compound	space group	system	functional	remark	heat of formation [eV per atom]
GaSb3P3As	Pm	-	SCAN+rVV10	-	0.1
Ca3ZnO	Pm-3m	-	r²SCAN-L	-	-1.3
NbCo5 intermetallic	Cmmm, No. 65	FM state	AM05	doubtful: it includes the strain energy of another functional's geometry	-0.1
C10H12As2O4	P-1, No. 2	-	rVV10	-	-0.3